First-principles data

According to r2SCAN+rVV10, LaSe2 [I4/mmm] has an average volume per atom of 25.5 Å³/atom. At the DFT-r2SCAN level, Cu<sub>9</sub>Ag [P4/mmm] shows an average volume per atom of 12.1 Å³/atom.